formula & symmetry & system & functional & remark & result \\
\hline
clean wurtzite ZnO(10$\bar{1}$0) & - & Cl atom (bonded to 2 Zn of the surface) of the adsorbed product of the step HfCl4 → HfCl3* + Cl*, coverage 0.75 per nm² & HSE06 ΔSCF on r2SCAN+rVV10 geometries & its lab check passed, but had no case like this; the product may have lower forms & Cl 2p3/2 binding energy (referenced to the vacuum level of the adsorbate-free surface, calibrated to one measured line) 203.50 eV \\
clean (100) surface of TiN & - & surface Ti atom (bonded to 5 N, and to Cl of the adsorbate; 0.1 Å below the adsorbate-free surface's top heavy atom; one of 3 alike) beside intact adsorbed BCl3, coverage 0.86 per nm² & RPBE ΔSCF on r2SCAN+rVV10 geometries & its lab check passed, but had no case like this & Ti 2p3/2 BE shift from the substrate signal 0.03 eV \\
amorphous In-Ga-Zn oxide (In:Ga:Zn = 4:1:1) & - & In atom (neighbours O at 2.17, 2.19, 2.19, 2.27, 2.29 and 2.33 Å; nearest metal Zn at 2.89 Å; 4.27 Å from the defect) at an O vacancy (charge +1; the missing O was bonded to 3 In; nearest metals In at 1.8 Å, In at 2.3 Å, In at 2.7 Å, In at 3.8 Å and In at 3.9 Å) & HSE06 on r2SCAN geometries & a learned potential made the glass; it may ionize in a larger cell; this form is never the stable one in HSE06 & site-projected s spin magnetisation (PAW sphere) 0.009 electrons; p-orbital spin population in the atom's PAW sphere 0.001 electrons; l = 2 spin population in the atom's PAW augmentation sphere 0.000 electrons \\
pristine m-HfO$_2$(001) & - & ordered monolayer of the phosphonic acid C10H6F17O3P (R-PO(OH)2 → RPO3H* + H*, R = 1H,1H,2H,2H-perfluorodecyl, H* on a surface anion), 1.9 molecules per nm², 1 per cell & rev-vdW-DF2 & protons moved, so the layer isn't quite the equation's product; includes a rearrangement of the surface; the reference surface relaxed to a lower form & number of gauche defects in the chains 0 per cell; ⟨N$_{bonds}$⟩ (molecule–surface) 4 per molecule; mean bonding distance between oxygen in the molecule and hafnium in the surface 2.21 angstrom \\
tetragonal P42/nmc HfO$_2$ with Nd substituting 6.25% of the cation sites and charge-compensating vacancies on 1.56% of the O sites & - & clamped to the polar phase's (111) plane at +2% biaxial strain, in its own lowest orientation, one quasi-random Hf30Nd2O63 cell & r2SCAN+rVV10 & this method missed its lab check; the tetragonal cell is distorted, and is tetragonal only on average & average clamped static dielectric constant 29.3; out-of-plane static permittivity at fixed strain, fourfold axis about 55° from the film normal 24.1; lowest eigenvalue of the clamped static dielectric tensor 22.1; intermediate principal static dielectric constant at constant strain 27.1; highest principal component of the static clamped-strain permittivity 38.9 \\
(010)-oriented monoclinic HfO$_2$ between (110)-oriented molybdenum electrodes with an additional 5.6 oxygen atoms per square nanometre & - & O atom (bonded to 4 Hf at 2.12 to 2.24 Å; 4.3 Å into the monoclinic HfO2(010) from the electrode's outer plane) in a stack & r2SCAN ΔSCF & atoms' shifts narrowly missed their lab check; one small model of the interface; the shift's zero is unsure by a few tenths of an eV & core-level shift (CLS) of O 1s from its mean binding energy in (010)-oriented monoclinic HfO$_2$ between 3 and 5.5 Å from the metal 0.07 eV \\
the gas-phase dissociative electron attachment e⁻ + Ir(acac)(CO) → Ir(CO) + acac⁻ & - & acac: acetylacetonato & ωB97M-V//ωB97X-D3(BJ) & not checked against measurements & 0 K thermochemical threshold energy 0.80 eV \\
crystalline InGaZnO$_4$ (R3m) at a substitutional Sc doping level of 3.1×10²¹/cm³ (In-site fraction 25%) & - & crystal with Ga and Zn in separate layers, periodic array of neutral dopants, at the undoped r2SCAN lattice, no spin-orbit coupling & r2SCAN meta-GGA & the same calculation in HSE06 missed its lab check & calculated ΔE$_g$ on doping (host-like band edges) 0.286 eV \\
[GaF$_5$]²⁻ anion in water & - & trigonal bipyramidal, singlet & B3LYP-D4/C-PCM with no outer waters & - & smallest bond length between Ga and F 1.863 angstrom; largest gallium–fluorine bond distance 1.905 angstrom \\
Br-loss channel forming CrO⁻ in DEA to gaseous CrOBr & - & - & B2GP-PLYP-D3(BJ)//ωB97X-D3(BJ) & not checked against measurements; spin-contaminated; a ground state's spin is unsure & 0 K thermochemical threshold energy 2.34 eV \\
α-GaN & - & aluminum-vacancy pair (Al$_\text{Ga}$–V$_\text{Ga}$), charge -2, spin 1/2, about C1 symmetry, nucleus: Ga with 4 N at 1.92 to 1.95 Å, 1.93 Å from the atom with the most spin & PBEsol on HSE06 geometries & - & e²qQ/h for ⁶⁹Ga -14.1 MHz; spin density integrated over the atom's Voronoi cell 0.000 electrons \\
reaction Cu(dmap)* → Cu(CH3N(CH3)CH2CH(CH2)O)* + H* on Al-terminated θ-CuAl2(001) & - & dmap: 1-dimethylamino-2-propoxide & harmonic transition-state theory on r2SCAN+rVV10//rev-vdW-DF2 & the same calculation in rev-vdW-DF2 missed its lab check on barriers & log10 of the rate constant of the forward reaction in s⁻¹ at 200 °C -2.5; log10 of the rate constant of the forward reaction in s⁻¹ at 300 °C 0.2; log10 of the rate constant of the forward reaction in s⁻¹ at 400 °C 2.1; log10 of the backward rate constant in site⁻¹ s⁻¹ at 300 °C and unit coverages 2.0 \\
gas-phase dissociative ionization e⁻ + ZrCl4(NCMe) → ZrCl4⁺ + MeCN + 2 e⁻ & - & NCMe: acetonitrile & r2SCAN-D4//ωB97X-D3(BJ) & not checked against measurements & 0 K thermochemical threshold energy 11.78 eV \\
SiBr$_2$Cl$_2$/MoSi$_2$(10$\bar{1}$1) (hexagonal phase, Si termination) & - & - & r2SCAN+rVV10//rev-vdW-DF2 & the same calculation in rev-vdW-DF2 missed its lab check on binding energies & adsorption Gibbs free energy ΔG$_{ads}$(T, p) at T = 200 °C and p = 10 Pa, harmonic approximation 0.79 eV; adsorption Gibbs free energy ΔG$_{ads}$(T, p) at T = 300 °C and p = 10 Pa, harmonic approximation 1.05 eV; adsorption Gibbs free energy ΔG$_{ads}$(T, p) at T = 400 °C and p = 10 Pa, harmonic approximation 1.30 eV \\
gas-phase reaction LaF2 → LaF + F & - & - & ωB97M-V//PBE0-D3(BJ) & not checked against measurements; spin-contaminated & bond-breaking enthalpy at 298 K 644.7 kJ mol⁻¹; Gibbs free energy change of the reaction at 298 K and 1 bar 614 kJ mol⁻¹; Gibbs free energy change of the reaction at 500 K and 1 bar 593 kJ mol⁻¹; Gibbs free energy change of the reaction at 700 K and 1 bar 571 kJ mol⁻¹ \\
H_ad on acac/Ru(0001) with an acac areal density of 1.9 nm⁻² & - & 1.59 nm² cell, acac: acetylacetonate & r2SCAN+rVV10//rev-vdW-DF2 & the same calculation in rev-vdW-DF2 missed its lab check on clean surfaces & E$_{form}$ (ref. H$_2$(g)) -0.66 eV \\
hydrogenated amorphous carbon (a-C:H) with 36% H (modelled as C96H54) & - & one CO2 molecule, at one cell's bottleneck, centred 1.74 Å from the nearest atom of the undisturbed glass, closest contact C to H 1.78 Å & rev-vdW-DF2 on r2SCAN+rVV10 geometries & not checked against measurements; the glass is a bond-switching model; for the intact gas, which may also react with the glass & permeation activation energy E$_P$ (maximum along the most favorable pathway through the glass, measured from the free gas) 2.29 eV; migration barrier from the lowest-energy site to the highest saddle point on the most favorable path through the glass 2.66 eV \\
PSG with a 1:8 P:Si atomic ratio (modeled as Si$_{32}$P$_4$O$_{74}$) & - & one Kr atom, at one cell's bottleneck, in a ring of 9 Si, 1 P and 10 O atoms, centred 2.29 Å from the nearest atom of the undisturbed glass, closest contact Kr to O 2.78 Å & transition-state theory on r2SCAN+rVV10 & not checked against measurements; the glass is a bond-switching model; uncertain by an order of magnitude or more; a real film may be far more permeable & log10(P in mol/m/s/Pa) for the given cell, dilute-gas regime, 25 °C -40.3; log10(P in mol/m/s/Pa) for the given cell, dilute-gas regime, 200 °C -30.7; log10(P in mol/m/s/Pa) for the given cell, dilute-gas regime, 400 °C -25.8; log10(P in mol/m/s/Pa) for the given cell, dilute-gas regime, 900 °C -20.9 \\
Ge & Fd$\bar{3}$m & under a constant hydrostatic pressure of 8 GPa & r2SCAN meta-GGA & - & cell parameter a 5.512 angstrom \\
H-precovered 4H-SiC(000$\bar{1}$) surface with bilayer steps, bare only where the reaction needs open sites & - & reaction PH2* → PH* + H* (decomposition of an adsorbed fragment; the group's H moves to a surface Si atom that is two bonds from its site) at two neighbouring atoms of a step's edge (Si-PH2 and bare Si), 2.62 nm² cell & transition-state theory on r2SCAN+rVV10 & this method missed its lab check on barriers & log k (base 10, s⁻¹), 1100 °C 11.6; log k (base 10, s⁻¹), 1350 °C 11.8; log k (base 10, s⁻¹), 1600 °C 12.0 \\
tailed-C7 adsorbed on Rh(211) & - & tailed-C7: a ring of six bare carbon atoms with a seventh on it & RPBE//rev-vdW-DF2 & the same calculation in rev-vdW-DF2 missed its lab check & energy of formation from CH$_4$(g) and H$_2$(g) 13.91 eV \\
CuAl & C2/m & ruthenium substituting for copper (Ru$_\text{Cu}$), the 4i Cu site whose nearest neighbor is Al at 2.38 Å, cell with β = 125° & PBEsol + defect scattering theory & not checked against measurements & direction-averaged residual resistivity per atomic percent in the dilute limit 12.1 μΩ cm per at.% \\
methyl-functionalized amorphous SiO$_2$ (model of SiOCH) with 2.8 Si-CH$_3$/nm² and 1.4 OH/nm² & - & reaction O-H* + Ru(EtCp)2 → O-Ru(EtCp)* + EtCpH (Ru(EtCp)2 = bis(ethylcyclopentadienyl)ruthenium) at a full inhibitor layer of butyltrihydroxysilane (bound by Si(nBu)(OH)3 → SiC4H11O3* + H*; 2.8 per nm²), less one molecule per cell,, 1.45 nm² cell, gas at 10 Pa & transition-state theory on HSE06-D3(BJ)//r2SCAN+rVV10 & not checked against measurements; one patch of a glass that a learned potential made; the slab may have a lower form; with estimated vibrations & log10 of the net rate per site in s⁻¹ at 150 °C, for this reaction in the absence of competing ones -25.4; log10 of the net rate per site in s⁻¹ at 250 °C, for this reaction in the absence of competing ones -20.8; log10 of the net rate per site in s⁻¹ at 350 °C, for this reaction in the absence of competing ones -17.6 \\
Kr + Ba system (two neutral atoms in free space) & - & lowest electronic state found, head-on collision, by centre-of-mass energy & scalar-relativistic r2SCAN & not checked against measurements & turning-point distance for a collision energy of 1000 eV 0.697 angstrom; turning-point distance for a collision energy of 3000 eV 0.4901 angstrom \\